DFT results

DFT (PBEsol) predicts that Sc₂MnAgC (space group #123) has a shear sound speed (polycrystalline) of 3.528 km/s and a Debye temperature (elastic) of 468.0 K.
DFT (PBEsol) gives Pt₃Cu₂ (space group #166) a mean atomic volume of 13.7 Å³/atom.
DFT (PBEsol) predicts that Au3Hg2 (space group I4/mmm) (remark: doubtful) has an electronic density of states near the Fermi level (within about 0.2 eV) of 0.311 states/eV per atom.
DFT (PBEsol) predicts that Pb2SiGe3 (space group Cm) (remark: without LO-TO splitting) has a highest phonon wavenumber at q = 0 (without LO–TO splitting) of 359 1/cm.
TM gives GaAlPSb (space group #25) a hole effective mass (harmonic mean over directions) of 0.198 m_e.
DFT (PBEsol) gives Ga4P3N (space group Pm-3m) a formation energy of 0.16 eV atom⁻¹.
DFT (PBEsol) gives CuHg₂GaTe₃S (space group #8) (+2.4% biaxial strain in the (001) plane) a longest center-to-vertex distance in the Te coordination polyhedron of 2.811 Å and an ε_zz (z normal to the (001) plane) of -3.135 %.
DFT (PBEsol) predicts that PbSi₃CGe₃ (space group #38) (+2.25% biaxial strain in the (010) plane) (remark: without LO-TO splitting) has a highest phonon wavenumber at q = 0 (without LO–TO splitting) of 628 1/cm.